crystal & symmetry & system & method & largest local spin magnetic moment μ_spin [μ_B] \\
\hline
tetragonal RbK2OsO4(100) surface & I-4m2 & 6.3-Å-thick slab & r²SCAN+rVV10 & 0.396 \\